| Compound | Symmetry | Functional | Remark | ΔH_mix relative to Ag₂SrSnCl₆ (R3) and Au₂SrSnCl₆ (R3) [meV atom⁻¹] |
|---|---|---|---|---|
| AgAuSrSnCl6 | R3 | AM05 | doubtful: it includes the strain energy of another functional's geometry | -0.652 |